Within DFT-r2SCAN, a Ga atom (bonded to 4 O; 3.49 Å from the defect) at an O vacancy (charge 0; the missing O was bonded to 3 Ga; nearest metals Ga at 2.2 Å, Ga at 2.3 Å, Ga at 2.3 Å, Zn at 2.8 Å and Ga at 3.1 Å) in amorphous phase of In-Ga-Zn-O with 1:4:1 cation stoichiometry (remark: such values missed their lab check; a learned potential made the glass; includes a lasting rearrangement of the glass) is found to have a C_Q (e²qQ/h) of ⁷¹Ga of -19.8 MHz and an electric field gradient asymmetry parameter of 0.30. Within harmonic transition-state theory on optB88-vdW//rev-vdW-DF2, the decomposition of surface-bound Ir(CH$_2$CHCH$_2$)(CO)$_3$ to surface-bound Ir(CH$_2$CCH$_2$)(CO)$_3$ and H on Ir(211) with 7.7 coadsorbed O atoms per nm² (simulation cell of 1.82 nm² in the surface plane) (remark: the same calculation in rev-vdW-DF2 missed its lab check on clean surfaces' barriers; the barrier may be too high, as the path starts above the reactants' lowest state; may be too fast, as any rise to the separated fragments isn't counted) is found to have a base-10 logarithm of the reaction probability per incident gas molecule at 300 °C, if not blocked by the layer of 0.0.